Computed values

A Zn atom (bonded to 4 O at 1.98 to 2.03 Å) in amorphous indium-zinc oxide (1:5 In:Zn) (quenched structure 5, no defects) was studied in LAK on r2SCAN geometries (remark: such values missed their lab check; a learned potential made the glass), where its C_Q (e²qQ/h) of ⁶⁷Zn equals 21.8 MHz.
Within LAK on r2SCAN geometries, a Zn atom (neighbours O at 1.99, 2.01 and 2.04 Å; H at 1.63 Å; nearest metal Zn at 3.16 Å; 1.63 Å from the defect) at interstitial H (charge -1; as H on metal; nearest metals Zn at 1.6 Å, In at 2.3 Å, In at 2.6 Å, Zn at 3.7 Å and Ga at 3.7 Å) in amorphous In-Ga-Zn oxide (In:Ga:Zn = 3:1:1) (remark: such values missed their lab check; a learned potential made the glass; usually not the lowest form at this charge; includes a lasting rearrangement of the glass; the sign means little, as η is near 1) is found to have a C_Q (e²qQ/h) of ⁶⁷Zn of -12.1 MHz and a η (EFG) of 0.92.
A Zn atom (neighbours O at 1.94, 1.98 and 1.99 Å; H at 1.67 Å; nearest metal Zn at 2.98 Å; 1.67 Å from the defect) at an O vacancy holding one H (charge -1; as H on metal; the missing O was bonded to 3 In and 1 Zn; nearest metals In at 2.2 Å, In at 2.2 Å, Zn at 2.3 Å, In at 2.3 Å and In at 3.1 Å) in amorphous In-Zn oxide (In:Zn = 1:2) was studied in r2SCAN (remark: such values missed their lab check; a learned potential made the glass; it may ionize in a larger cell; metals trap two of the electrons, and in HSE06 such forms are almost never as stable as charge +1), where its C_Q (e²qQ/h) of ⁶⁷Zn equals 24.1 MHz and its η (EFG) equals 0.35.
A Zn atom (bonded to 4 O; 3.28 Å from the defect) at an O vacancy (charge 0; the missing O was bonded to 1 Ga and 3 Zn; nearest metals Zn at 1.6 Å, Ga at 1.6 Å, Zn at 1.8 Å, Ga at 3.0 Å and Zn at 3.0 Å) in amorphous gallium-zinc oxide (1:1 Ga:Zn) was studied in LAK on r2SCAN geometries (remark: such values missed their lab check; a learned potential made the glass), where its C_Q (e²qQ/h) of ⁶⁷Zn equals -18.6 MHz.
A Zn atom (bonded to 3 O and 1 H; to 4 O without the defect; 1.97 Å from the defect) at an O vacancy holding one H (charge -1; as H on metal; the missing O was bonded to 1 Ga and 3 Zn; nearest metals Ga at 1.8 Å, Zn at 2.0 Å, Zn at 2.0 Å, Zn at 2.6 Å and In at 3.3 Å) in a-In–Ga–Zn–O with cation ratio In:Ga:Zn = 1:3:6 was studied in r2SCAN (remark: such values missed their lab check; a learned potential made the glass; it may ionize in a larger cell; metals trap two of the electrons, and in HSE06 such forms are almost never as stable as charge +1), where its C_Q (e²qQ/h) of ⁶⁷Zn equals 47.1 MHz and its η (EFG) equals 0.84.
Within HSE06 on r2SCAN geometries, a Zn atom (neighbours O at 1.93, 1.94 and 1.95 Å; H at 1.68 Å; nearest metal Ga at 2.82 Å; 1.68 Å from the defect) at an O vacancy with one H 2.1 Å away (charge -1; as H on metal; the missing O was bonded to 1 Ga and 2 Zn; the metals nearest to the vacant site are Ga at 1.4 Å, Zn at 1.7 Å, Zn at 1.7 Å, Zn at 2.9 Å and Ga at 3.2 Å) in amorphous gallium-zinc oxide (1:5 Ga:Zn) (remark: such values missed their lab check; a learned potential made the glass; metals trap two of the electrons, and in HSE06 such forms are almost never as stable as charge +1) is found to have a C_Q (e²qQ/h) of ⁶⁷Zn of 10.8 MHz and a η (EFG) of 0.71.
Within HSE06 on r2SCAN geometries, a Zn atom (neighbours O at 1.91, 1.97, 2.00 and 2.13 Å; nearest metal Zn at 2.86 Å; 3.69 Å from the defect) at an O vacancy (charge +2; the missing O was bonded to 1 Ga and 3 Zn; nearest metals Zn at 2.3 Å, Zn at 2.8 Å, Zn at 3.3 Å, Zn at 3.3 Å and Zn at 3.6 Å) in amorphous gallium-zinc oxide (1:2 Ga:Zn) (remark: such values missed their lab check; a learned potential made the glass; includes a lasting rearrangement of the glass) is found to have a C_Q (e²qQ/h) of ⁶⁷Zn of 25.0 MHz and a η (EFG) of 0.26.
A Zn atom (bonded to 4 O; 2.92 Å from the defect) at an O vacancy with one H 3.9 Å away (charge -1; as H on metal; the missing O was bonded to 2 Ga and 1 Zn; the metals nearest to the vacant site are Ga at 1.3 Å, Ga at 2.1 Å, In at 2.1 Å, Ga at 3.3 Å and Ga at 3.4 Å) in a-In–Ga–Zn–O with cation ratio In:Ga:Zn = 1:2:1 was studied in LAK on r2SCAN geometries (remark: such values missed their lab check; a learned potential made the glass; metals trap two of the electrons, and in HSE06 such forms are almost never as stable as charge +1), where its C_Q (e²qQ/h) of ⁶⁷Zn equals -24.1 MHz.
A Zn atom (bonded to 4 O; 3.65 Å from the defect) at an O vacancy (charge +2; the missing O was bonded to 2 In and 1 Ga; nearest metals In at 1.4 Å, In at 2.5 Å, Zn at 2.9 Å, Ga at 3.0 Å and Zn at 3.3 Å) in a-In–Ga–Zn–O with cation ratio In:Ga:Zn = 5:1:3 was studied in LAK on r2SCAN geometries (remark: such values missed their lab check; a learned potential made the glass; includes a lasting rearrangement of the glass), where its C_Q (e²qQ/h) of ⁶⁷Zn equals 24.3 MHz.
Within r2SCAN, a Zn atom (bonded to 4 O; 3.92 Å from the defect) at interstitial H (charge -1; as H on metal; nearest metals In at 1.9 Å, In at 2.0 Å, In at 3.0 Å, Zn at 3.5 Å and Zn at 3.6 Å) in amorphous In-Ga-Zn oxide (In:Ga:Zn = 2:1:3) (remark: such values missed their lab check; a learned potential made the glass; usually not the lowest form at this charge; includes a lasting rearrangement of the glass) is found to have a C_Q (e²qQ/h) of ⁶⁷Zn of 20.2 MHz and a η (EFG) of 0.47.
Within r2SCAN with semicore states, a Zn atom (bonded to 5 O at 1.95 to 2.11 Å) in amorphous gallium-zinc oxide (5:1 Ga:Zn) (quenched structure 8, no defects) (remark: such values missed their lab check; a learned potential made the glass; the sign means little, as η is near 1) is found to have a C_Q (e²qQ/h) of ⁶⁷Zn of 12.7 MHz.
A Zn atom (bonded to 4 O at 1.91 to 2.09 Å) (the lower in coupling of 2 such) in amorphous gallium-zinc oxide (2:1 Ga:Zn) (quenched structure 3, no defects) was studied in r2SCAN with semicore states (remark: such values missed their lab check; a learned potential made the glass), where its C_Q (e²qQ/h) of ⁶⁷Zn equals -26.2 MHz.
Within LAK on r2SCAN geometries, a Zn atom (bonded to 4 O; 3.39 Å from the defect) at an O vacancy with one H 3.6 Å away (charge -1; as H on metal; the missing O was bonded to 1 In and 3 Zn; the metals nearest to the vacant site are In at 2.0 Å, Zn at 2.1 Å, In at 2.4 Å, In at 2.6 Å and Zn at 3.1 Å) in amorphous indium-zinc oxide (1:1 In:Zn) (remark: such values missed their lab check; a learned potential made the glass; it may ionize in a larger cell; metals trap two of the electrons, and in HSE06 such forms are almost never as stable as charge +1) is found to have a C_Q (e²qQ/h) of ⁶⁷Zn of -25.6 MHz.
Within r2SCAN with semicore states, a Zn atom (bonded to 4 O at 1.94 to 1.98 Å) in amorphous indium-zinc oxide (1:3 In:Zn) (quenched structure 6, no defects) (remark: such values missed their lab check; a learned potential made the glass) is found to have a C_Q (e²qQ/h) of ⁶⁷Zn of 17.5 MHz.
A Zn atom (bonded to 4 O; 2.71 Å from the defect) at an O vacancy with one H 2.2 Å away (charge -1; as H on metal; the missing O was bonded to 1 Ga and 2 Zn; the metals nearest to the vacant site are Zn at 1.6 Å, Ga at 1.7 Å, Zn at 1.7 Å, Zn at 2.7 Å and Zn at 3.3 Å) in InGaZnO4 in the amorphous phase was studied in HSE06 on r2SCAN geometries (remark: such values missed their lab check; a learned potential made the glass; it may ionize in a larger cell; metals trap two of the electrons, and in HSE06 such forms are almost never as stable as charge +1), where its C_Q (e²qQ/h) of ⁶⁷Zn equals 13.0 MHz.
A Zn atom (bonded to 5 O at 1.97 to 2.31 Å) in a-In–Ga–Zn–O with cation ratio In:Ga:Zn = 1:1:2 (quenched structure 8, no defects) was studied in r2SCAN with semicore states (remark: such values missed their lab check; a learned potential made the glass), where its C_Q (e²qQ/h) of ⁶⁷Zn equals -20.2 MHz.
A Zn atom (bonded to 5 O at 2.02 to 2.37 Å) in amorphous indium-zinc oxide (2:1 In:Zn) (quenched structure 7, no defects) was studied in LAK on r2SCAN geometries (remark: such values missed their lab check; a learned potential made the glass), where its C_Q (e²qQ/h) of ⁶⁷Zn equals 14.4 MHz.
Within LAK on r2SCAN geometries, a Zn atom (bonded to 4 O at 1.95 to 2.07 Å) in a-In–Ga–Zn–O with cation ratio In:Ga:Zn = 1:1:4 (quenched structure 6, no defects) (remark: such values missed their lab check; a learned potential made the glass; the sign means little, as η is near 1) is found to have a C_Q (e²qQ/h) of ⁶⁷Zn of 12.9 MHz.
Within LAK on r2SCAN geometries, a Zn atom (bonded to 5 O; 3.44 Å from the defect) at an O vacancy (charge +2; the missing O was bonded to 3 In; nearest metals In at 2.5 Å, In at 2.6 Å, In at 3.0 Å, Zn at 3.2 Å and Zn at 3.4 Å) in amorphous In-Ga-Zn oxide (In:Ga:Zn = 3:1:2) (remark: such values missed their lab check; a learned potential made the glass) is found to have a C_Q (e²qQ/h) of ⁶⁷Zn of 9.1 MHz.
A Zn atom (bonded to 4 O at 1.88 to 2.24 Å) in a-In–Ga–Zn–O with cation ratio In:Ga:Zn = 1:3:2 (quenched structure 8, no defects) was studied in LAK on r2SCAN geometries (remark: such values missed their lab check; a learned potential made the glass), where its C_Q (e²qQ/h) of ⁶⁷Zn equals 34.6 MHz.
A Zn atom (bonded to 4 O; to 5 O without the defect; 2.53 Å from the defect) at an O vacancy (charge +2; the missing O was bonded to 4 Zn; nearest metals Zn at 2.5 Å, Zn at 2.6 Å, Zn at 2.6 Å, Zn at 2.9 Å and Zn at 3.0 Å) in a-In–Ga–Zn–O with cation ratio In:Ga:Zn = 5:1:6 was studied in HSE06 on r2SCAN geometries (remark: such values missed their lab check; a learned potential made the glass), where its C_Q (e²qQ/h) of ⁶⁷Zn equals 43.9 MHz.
A Zn atom (bonded to 4 O; 3.33 Å from the defect) at an O vacancy with one H 2.2 Å away (charge -1; as H on metal; the missing O was bonded to 2 In and 1 Zn; the metals nearest to the vacant site are Zn at 1.7 Å, In at 2.0 Å, In at 2.4 Å, Zn at 2.9 Å and Ga at 3.5 Å) in a-In–Ga–Zn–O with cation ratio In:Ga:Zn = 2:1:2 was studied in HSE06 on r2SCAN geometries (remark: such values missed their lab check; a learned potential made the glass; metals trap two of the electrons, and in HSE06 such forms are almost never as stable as charge +1), where its C_Q (e²qQ/h) of ⁶⁷Zn equals -13.9 MHz.
Within r2SCAN, a Zn atom (bonded to 4 O; 2.30 Å from the defect) at interstitial H (charge +1; as a hydroxyl; nearest metals Zn at 2.3 Å, In at 2.4 Å, In at 2.4 Å, In at 2.6 Å and In at 3.7 Å) in amorphous In-Zn oxide (In:Zn = 5:1) (remark: such values missed their lab check; a learned potential made the glass) is found to have a C_Q (e²qQ/h) of ⁶⁷Zn of 26.2 MHz and a η (EFG) of 0.50.